Simulation summary

ferroelectric orthorhombic hafnium(IV) oxide | PBE (remark: doubtful: it includes the strain energy of another functional's geometry) | formation energy from the elements: -3.4 eV atom⁻¹; vs expt.: HfO2 (phase not stated): formation enthalpy = -271.1 kcal/mol (298 K)
lanthanum yttriate (LaYO₃) (P3̄m1), (112̄0) surface, 5.6 Å film | LDA (remark: doubtful: the cell's symmetry or starting geometry may have kept it from a lower structure) | valence band maximum below the vacuum level: 4.1 eV
BiSb₃Se₃Te₃ (Pm) | r2SCAN+D3(BJ) (remark: doubtful: the gap is so narrow that the bands may be inverted) | electron effective mass m*: 0.14 m0
chalcopyrite-type zinc germanium diphosphide, (110) surface, 5.8 Å film | HSE03 | calculated VBM–CBM gap: 0.7 eV; vs expt.: bulk ZnGeP2 (chalcopyrite, I-42d): band gap = 2.2 eV (0 K, direct)
Ag₃Cd₂Mg (P3̄m1) | PET-MAD-S 1.6 (machine-learned potential) | bulk modulus K: 71 GPa
In2GaNAs2 (Imm2), (100) surface, 3.8 Å film | PBE+D4 | E_vac − E_CBM: 3.7 eV
B2 AlPt (Pm3̄m), (110) surface, 10.9 Å film | LDA (remark: doubtful: it includes the strain energy of another functional's geometry) | surface energy γ: 1.3 J m-2
MgC2 (I4/mmm), (001) surface, 14.1 Å film | PBEsol | calculated VBM–CBM gap: 2.3 eV
CSi₅ (C2/m) | PBE | DOS within ~0.4 eV of EF: 0.076 states/eV per atom
Al2PAs (R-3m) | PBE+D3(BJ) | DOS within ~0.4 eV of EF: 0.323 states/eV per atom
Al₄GaInN₆ (P3m1), neutral vacancy on the N sublattice (V_N) (site 6 of 6), 36-atom cell | r2SCAN (remark: doubtful: the moment doesn't fit the electron count, so bands are partly filled on this k-mesh) | total magnetic moment per cell: 0.874 Bohr magnetons | highest spin magnetic moment among all atomic sites: 0.054 Bohr magnetons
indium metal (In) (P6₃/mmc), (101̄0) surface, 8.6 Å film | PBEsol | DOS within ~0.2 eV of EF: 0.509 states/eV per atom
Al₄GaPAs₄ (R3m), neutral vacancy on the As sublattice (V_As) (site 2 of 4), 40-atom cell | r2SCAN+D3(BJ) (remark: doubtful) | total magnetic moment per cell: 0.333 Bohr magnetons | highest spin magnetic moment among all atomic sites: 0.048 Bohr magnetons
SnZnBr₆ (R3) | PBE+D3(BJ) | Voigt–Reuss–Hill shear modulus: 8.38 GPa | aggregate Young's modulus Y (VRH): 21.22 GPa | C11: 39.38 GPa | C12: 15.04 GPa | C13: 4.23 GPa
MgZn2Se3 (P3m1) | HSE06 | calculated maximum gap around the Fermi energy: 2.652 eV | calculated energy separation between the highest filled and lowest empty states: 2.652 eV
PtIrMo₄Nb₂ (Pm), neutral Mo antisite on the Nb site (Mo_Nb) (site 2 of 2), 32-atom cell, from the pure elements | LDA | ΔEf: 0.4 eV